DFT results

Within r2SCAN+rVV10 with HSE06 band edges, I-42d MgSiAs2(001) on F-43m GaAs(100), fit 2 (remark: not checked against measurements) is found to have a valence band offset of MgSiAs₂ with respect to GaAs of -0.35 eV and a conduction band offset of MgSiAs₂ with respect to GaAs of 0.10 eV.
Within r2SCAN+rVV10, P-3m1 Sb2Te(0001) on I-42d CaGeN2(110) is found to have a shortest interatomic distance across the interface of 2.04 angstrom and an interface dipole Δ of 1.23 eV.
Pb (111) on top of CaCO₃ (10−14) was studied in r2SCAN+rVV10 with HSE06 band edges, where its Schottky barrier Φ_n equals 3.43 eV.
ZnGeAs₂ (100) on AlP (100), coincidence cell 2 was studied in r2SCAN+rVV10, where its shortest interatomic distance across the interface equals 2.31 angstrom.
a-B₀.₅La₀.₅O₀.₉₁N₀.₃₉ on top of GaN was studied in r2SCAN with hybrid band edges (remark: a learned potential made the glass), where its VBO (barrier for holes from GaN into B₀.₅La₀.₅O₀.₉₁N₀.₃₉) equals 0.059 eV.
a W (110) contact to GaS monolayer was studied in r2SCAN+rVV10, where its work of adhesion W_adh for rigid separation equals 1.150 J/m^2, its interfacial separation d_int equals 2.377 angstrom, its contact work function equals 5.042 eV and its E_vac(with sheet) − E_vac(without sheet) equals -0.781 eV.
Within HSE06 hybrid DFT, GaSb (110) on top of cubic CdSe (110) (remark: this method missed its lab check) is found to have a conduction band offset of GaSb with respect to CdSe of 0.74 eV.
Within r2SCAN+rVV10, P6222 NbSi2(10-11) on R-3m KLuS2(0001) (remark: this method failed a lab check: work of separation) is found to have a work of separation of 0.35 J/m^2.
Within r2SCAN with HSE06 band edges, a film of Fe₃Si on Si (110), with Er segregation (remark: this method failed its lab check; 4f levels left out) is found to have a Schottky barrier Φ_n of 0.29 eV and a Schottky barrier Φ_p of 0.83 eV.
Sn₃Pt in contact with a-HfO₂ was studied in r2SCAN meta-GGA (remark: a learned potential made the glass; this method failed a lab check: effective work function on HfO₂), where its effective work function equals 4.273 eV.
Within r2SCAN meta-GGA, NbIr3 on O-terminated diamond(001) is found to have an interface energy E_int of -0.39 J/m^2.
largely disordered SrTi in contact with a-ZrO₂ was studied in r2SCAN meta-GGA (remark: a learned potential made the glass), where its metal work function after separation from the dielectric equals 2.741 eV and its work of adhesion W_ad for rigid separation equals 3.944 J/m^2.
a-Si₀.₈Ti₀.₂O₂ on top of Ge was studied in r2SCAN with hybrid band edges (remark: a learned potential made the glass; this method failed its lab check), where its CBO (Si₀.₈Ti₀.₂O₂ minus Ge) equals 2.735 eV and its VBO (barrier for holes from Ge into Si₀.₈Ti₀.₂O₂) equals 4.405 eV.
Within r2SCAN+rVV10 with HSE06 band edges, a Pr (0001)/BP (111)B stack (remark: this method failed a lab check: a barrier's change between two metals on one substrate; 4f levels left out) is found to have a Schottky barrier Φ_n of 0.46 eV and a Schottky barrier Φ_p of 1.49 eV.
Gd₃GaO₆ (110) on top of Si₂N₂O (110) was studied in r2SCAN+rVV10 with HSE06 band edges (remark: 4f levels left out), where its valence band offset of Gd₃GaO₆ with respect to Si₂N₂O equals -0.51 eV and its conduction band offset of Gd₃GaO₆ with respect to Si₂N₂O equals -1.84 eV.
Within r2SCAN+rVV10, Fe₂B (101) on Ca₂GeO₄ (100) is found to have a shortest interatomic distance across the interface of 2.01 angstrom and an interface dipole Δ of 2.41 eV.